First-principles data

[rigid-ion Morse (force field)] Ge3SiO8 in R-3, no. 148, biaxially strained by -1% in the (10-10) plane: cell volume per atom = 8.6 A^3/atom
[DFT-PBE] Ta2NbSi6 in C222, no. 21, keeping the NbV2Si6 lattice: average DOS within approximately ±0.2 eV of the Fermi level = 0.358 states/eV per atom
[revTPSS] GaAlNd2O6 in R-3, no. 148: calculated band gap Eg = 1.43 eV
[DFT (LDA)] SnTiSr2O6 in P4/mmm, no. 123: formation enthalpy = -3.09 eV/atom